{"compound": "Ga7S10", "space_group": "R32, rhombohedral", "system": "at T = 300 K", "method": "r2SCAN", "frequency below which phonons contribute 50% of κ_L in 100 nm grains [cm⁻¹]": 41, "frequency below which phonons contribute 90% of κ_L in 100 nm grains [cm⁻¹]": 94}
{"compound": "Ba2GaNbO6", "space_group": "Fm-3m, cubic", "system": "at T = 600 K", "method": "r2SCAN", "frequency below which phonons contribute 50% of κ_L in 100 nm grains [cm⁻¹]": 95, "frequency below which phonons contribute 90% of κ_L in 100 nm grains [cm⁻¹]": 333}
{"compound": "Ba2CoTeO6", "space_group": "Fm-3m, cubic", "system": "at T = 300 K", "method": "r²SCAN+U", "frequency below which phonons contribute 50% of κ_L in 100 nm grains [cm⁻¹]": 87, "frequency below which phonons contribute 90% of κ_L in 100 nm grains [cm⁻¹]": 357}
{"compound": "Be2SeS", "space_group": "P-4m2", "system": "at 300 K", "method": "r2SCAN", "frequency below which phonons contribute 50% of κ_L in 100 nm grains [cm⁻¹]": 140, "frequency below which phonons contribute 90% of κ_L in 100 nm grains [cm⁻¹]": 249}
{"compound": "Mg2ZnSb2", "space_group": "P3m1, trigonal", "system": "at T = 300 K", "method": "r2SCAN", "frequency below which phonons contribute 50% of κ_L in 100 nm grains [cm⁻¹]": 47, "frequency below which phonons contribute 90% of κ_L in 100 nm grains [cm⁻¹]": 94}
{"compound": "V7S8", "space_group": "P-1, triclinic", "system": "at T = 300 K", "method": "r2SCAN", "frequency below which phonons contribute 50% of κ_L in 100 nm grains [cm⁻¹]": 89, "frequency below which phonons contribute 90% of κ_L in 100 nm grains [cm⁻¹]": 171}
{"compound": "Ba2PtSe", "space_group": "R-3m, rhombohedral", "system": "at T = 300 K", "method": "r²SCAN+rVV10", "frequency below which phonons contribute 50% of κ_L in 100 nm grains [cm⁻¹]": 44, "frequency below which phonons contribute 90% of κ_L in 100 nm grains [cm⁻¹]": 93}
{"compound": "La3SbN2", "space_group": "Pmmn, orthorhombic", "system": "at T = 600 K", "method": "r2SCAN", "frequency below which phonons contribute 50% of κ_L in 100 nm grains [cm⁻¹]": 65, "frequency below which phonons contribute 90% of κ_L in 100 nm grains [cm⁻¹]": 275}
{"compound": "CrAsTe", "space_group": "P213, cubic", "system": "at T = 600 K", "method": "r2SCAN", "frequency below which phonons contribute 50% of κ_L in 100 nm grains [cm⁻¹]": 64, "frequency below which phonons contribute 90% of κ_L in 100 nm grains [cm⁻¹]": 103}
{"compound": "HfMoO4", "space_group": "C2/m", "system": "at 600 K", "method": "r²SCAN+U", "frequency below which phonons contribute 50% of κ_L in 100 nm grains [cm⁻¹]": 113, "frequency below which phonons contribute 90% of κ_L in 100 nm grains [cm⁻¹]": 293}
{"compound": "strontium metatantalate", "space_group": "C2/m, monoclinic", "system": "at T = 300 K", "method": "r2SCAN", "frequency below which phonons contribute 50% of κ_L in 100 nm grains [cm⁻¹]": 80, "frequency below which phonons contribute 90% of κ_L in 100 nm grains [cm⁻¹]": 355}
{"compound": "MgGaO(BO3)", "space_group": "Pnma, orthorhombic", "system": "at T = 300 K", "method": "r2SCAN", "frequency below which phonons contribute 50% of κ_L in 100 nm grains [cm⁻¹]": 114, "frequency below which phonons contribute 90% of κ_L in 100 nm grains [cm⁻¹]": 296}
{"compound": "monostrontium ruthenate", "space_group": "P21/m, monoclinic", "system": "at T = 300 K", "method": "r2SCAN", "frequency below which phonons contribute 50% of κ_L in 100 nm grains [cm⁻¹]": 103, "frequency below which phonons contribute 90% of κ_L in 100 nm grains [cm⁻¹]": 253}
{"compound": "Cu4TiSe4", "space_group": "I-42m, tetragonal", "system": "at T = 300 K", "method": "r2SCAN", "frequency below which phonons contribute 50% of κ_L in 100 nm grains [cm⁻¹]": 40, "frequency below which phonons contribute 90% of κ_L in 100 nm grains [cm⁻¹]": 72}
{"compound": "ZnMo2O4", "space_group": "Fd-3m, cubic", "system": "at T = 300 K", "method": "r²SCAN+U", "frequency below which phonons contribute 50% of κ_L in 100 nm grains [cm⁻¹]": 100, "frequency below which phonons contribute 90% of κ_L in 100 nm grains [cm⁻¹]": 189}
{"compound": "La2ZnSe4", "space_group": "Fd-3m, cubic", "system": "at T = 300 K", "method": "r²SCAN+rVV10", "frequency below which phonons contribute 50% of κ_L in 100 nm grains [cm⁻¹]": 38, "frequency below which phonons contribute 90% of κ_L in 100 nm grains [cm⁻¹]": 96}
{"compound": "gamma-FeO(OH)", "space_group": "Cmc21", "system": "at 300 K", "method": "r²SCAN+U+rVV10", "frequency below which phonons contribute 50% of κ_L in 100 nm grains [cm⁻¹]": 117, "frequency below which phonons contribute 90% of κ_L in 100 nm grains [cm⁻¹]": 304}
{"compound": "Sr2TaN3", "space_group": "C2/c, monoclinic", "system": "at T = 300 K", "method": "r2SCAN", "frequency below which phonons contribute 50% of κ_L in 100 nm grains [cm⁻¹]": 58, "frequency below which phonons contribute 90% of κ_L in 100 nm grains [cm⁻¹]": 218}
{"compound": "Zr2MoO6", "space_group": "P-1, triclinic", "system": "at T = 300 K", "method": "r²SCAN+U", "frequency below which phonons contribute 50% of κ_L in 100 nm grains [cm⁻¹]": 134, "frequency below which phonons contribute 90% of κ_L in 100 nm grains [cm⁻¹]": 289}
{"compound": "Cs2Cd(SeO3)2", "space_group": "R-3m, rhombohedral", "system": "at T = 300 K", "method": "r2SCAN", "frequency below which phonons contribute 50% of κ_L in 100 nm grains [cm⁻¹]": 49, "frequency below which phonons contribute 90% of κ_L in 100 nm grains [cm⁻¹]": 199}
{"compound": "hexalithium uranate", "space_group": "R-3m, rhombohedral", "system": "at T = 300 K", "method": "r2SCAN", "frequency below which phonons contribute 50% of κ_L in 100 nm grains [cm⁻¹]": 84, "frequency below which phonons contribute 90% of κ_L in 100 nm grains [cm⁻¹]": 254}
{"compound": "BaTb2NiO5", "space_group": "Immm, orthorhombic", "system": "at T = 300 K", "method": "r²SCAN+U", "frequency below which phonons contribute 50% of κ_L in 100 nm grains [cm⁻¹]": 77, "frequency below which phonons contribute 90% of κ_L in 100 nm grains [cm⁻¹]": 296}
{"compound": "AgAsTeO6", "space_group": "P-31c", "system": "at 600 K", "method": "r2SCAN", "frequency below which phonons contribute 50% of κ_L in 100 nm grains [cm⁻¹]": 160, "frequency below which phonons contribute 90% of κ_L in 100 nm grains [cm⁻¹]": 375}
{"compound": "SrFeTeO6", "space_group": "C2, monoclinic", "system": "at T = 300 K", "method": "r²SCAN+U", "frequency below which phonons contribute 50% of κ_L in 100 nm grains [cm⁻¹]": 78, "frequency below which phonons contribute 90% of κ_L in 100 nm grains [cm⁻¹]": 293}